formula & case & functional & remark & Et − EV (+1/0, m-HfO2) [eV] \\
\hline
O vacancy near the interface of monoclinic HfO2(001) on amorphous SiO2 & z = 2.0 Å into a-SiO2 (z = 0 at interface 1), bonding neighbors: 2 Si & TASK & one site in one model; a metastable level in HSE06; a nearby site is lower; a lower state of another sort isn't counted; the same calculation in HSE06 missed its lab check & 3.19 \\